Calculated properties

formula & space group & case & functional & remark & net magnetic moment μ [μB per atom] \\
\hline
Co$_5$NiGa$_6$(010) slab & Cmmm & 12.0 Å film & SOGGA & - & 0.00 \\
Cr$_4$CoIr$_3$C$_2$ & Cm & - & DFT (PBEsol) & - & 0.03 \\
VS2 & Cmce & - & mBEEF & - & 0.33 \\
LaNbMnGe$_2$(100) slab & I$\bar{4}$m2 & 8.1 Å film & rev-vdW-DF2 & - & 0.37 \\
CrPd$_4$Au$_4$ & I4/mmm & - & DFT (PBEsol) & not the ground state & 0.39 \\
CoNi3 & R-3m & (11-20) surface, 6.1 Å film & HSE06 hybrid DFT & - & 1.11 \\
FeNi$_6$ & R$\bar{3}$ & - & HLE17 & - & 0.89 \\
CaFeSn$_3$(100) slab & I4mm & 7.1 Å film & HSE06 hybrid DFT & doubtful: the cells may differ in a second way, such as a distortion that only some of them made, so their differences needn't come from the stated change & 0.57 \\
Ag2NiGaF8 & Cmmm & (010) surface, 7.4 Å film & r2SCAN meta-GGA & - & 0.08 \\
Mn$_2$FePtPd$_8$ & Cm & - & HSE06 hybrid DFT & - & 1.24 \\
VSn2 & - & (0001) film, about 7 Å thick & HSE12s & - & 1.01 \\
TaCo5Al4 & P4/mmm & (101) surface, 8.2 Å film & optB86b-vdW & - & 0.20 \\